Simulation summary

crystal	symmetry	system	method	remark	formation energy [eV per atom]	observed
orthorhombic AlPRu2	Cmcm	-	PBEsol	-	-0.64	-
rhombohedral Cl3LiMn	R-3	-	SCAN	doubtful: it includes the strain energy of another functional's geometry	-1.78	-
tetragonal GdMn2Si2	I4/mmm	-	PBEsol	-	-0.65	-
tetragonal MoO4Sr	-	-	PBEsol	-	-2.61	formation enthalpy -370.3 kcal/mol (298 K)
tetragonal AlTi3	I4/mmm	-	LDA	doubtful: it includes the strain energy of another functional's geometry	-0.25	AlTi3 (P63/mmc): formation enthalpy -100.4 kJ/mol, or -0.2602 eV/atom (300 K)
orthorhombic ordered Cd0.8Zn0.2S0.8Se0.2	Imm2	-	PBEsol	-	-0.65	-
orthorhombic ordered Mg1.5Zn1.5PdAu2	Imm2	-	optB88-vdW	doubtful: it includes the strain energy of another functional's geometry	-0.46	-
tetragonal CoPtW2	I4/mmm	-	HSE06	doubtful: it includes the strain energy of another functional's geometry	0.10	-
hexagonal Ga3Pt2Sc3	P-62m	-	PBEsol	-	-0.91	-
Sc4BiTe3	Pmmm	-	vdW-DF-cx	doubtful: it includes the strain energy of another functional's geometry	-1.08	-
rhombohedral CI2Y2	R-3m	freestanding sheet, 1 ML	vdW-DF2	doubtful: it includes the strain energy of another functional's geometry	-1.19	-
Co12Cu3Pd	P-6m2	-	r2SCAN	-	0.05	-
monoclinic AlSc3Se4Te2	C2	-	rVV10	doubtful: it includes the strain energy of another functional's geometry	-1.20	-
tetragonal Ag2Co3Cu2	I4mm	-	PBEsol	-	0.24	-
Hf5W4	I4/mmm	-	PET-MAD-S 1.6 (machine-learned potential)	-	0.06	-
tetragonal ClNU	P4/nmm	-	HSE06	doubtful: it includes the strain energy of another functional's geometry	-2.03	-
Ca2MnFe3C4	C2	-	r2SCAN	doubtful: it includes the strain energy of another functional's geometry	-0.06	-
monoclinic ordered Mg0.25Hg0.25Zn0.125Cd0.375S	Pm	-	HSE06	-	-0.83	-
tetragonal GaHfTiZn	I-4m2	-	LDA	doubtful: it includes the strain energy of another functional's geometry	-0.36	-
orthorhombic AsLi2S2Se2Tl	Fmm2	-	r2SCAN	-	-0.73	-
cubic PtW3	Pm-3n	-	r2SCAN	-	0.04	-
orthorhombic MoRe3Sn4W4	Amm2	-	PBEsol	-	0.07	-
TaSe2	C2/m	-	r2SCAN	doubtful: it includes the strain energy of another functional's geometry	-0.91	-
monoclinic O4RhSb	P2_1/c	-	MS-PBEl	doubtful: it includes the strain energy of another functional's geometry	-1.09	-
TiNb2Co8Al	Fmm2	-	SevenNet-0 (machine-learned potential)	-	-0.27	-
orthorhombic AgAl4IrNiPt	Amm2	-	PET-OMat-S (machine-learned potential)	-	-0.60	-
orthorhombic MoSi2Ta3	Fmm2	-	r²SCAN+SOC	doubtful: it includes the strain energy of another functional's geometry	-0.54	-
Zr2Ge	I4/mmm	-	HSE06	doubtful: it includes the strain energy of another functional's geometry	-0.76	-
monoclinic ordered CsLiSe0.25S0.75	Cm	-	PET-MAD-S 1.6 (machine-learned potential)	-	-1.23	-
monoclinic CaO2	C2/c	-	WC	-	-2.20	CaO2 (I4/mmm): formation enthalpy -157.5 kcal/mol, or -2.277 eV/atom
Sc3Mn2IrSn3	Amm2	-	r2SCAN	-	-0.60	-
tetragonal Ba2BiCa2SSb	I4mm	-	mBEEF	doubtful: it includes the strain energy of another functional's geometry	-1.48	-